First-principles data

At the HSE06 level, La3Ir7Rh2 (R-3m, #166) shows an electronic density of states near the Fermi level (within about 0.4 eV) of 0.623 states/eV per atom.
At the PBEsol level, HfTaNb4N6 (P-6m2, #187) shows an electronic density of states near the Fermi level (within about 0.4 eV) of 0.241 states/eV per atom, a G_Hill of 203.9 GPa, a VRH Young's modulus of 508.0 GPa, an elastic constant C11 of 611.7 GPa, an elastic constant C12 of 212.3 GPa and an elastic constant C13 of 172.5 GPa.